Calculations on Fe replacing Ge in beta-NaFeO2-type cadmium germanium nitride (in equilibrium with the phases into which the crystal would decompose) with r2SCAN with HSE06 band edges (remark: further charges may be stable) yield a formation energy with the Fermi level at midgap of 1.80 eV.
With r2SCAN+rVV10 with HSE06 band edges, we obtain for In replacing Cd in Ag2CdSiSe3S in Cm (in the growth that favours it most) a formation energy with the Fermi level at midgap of 0.45 eV.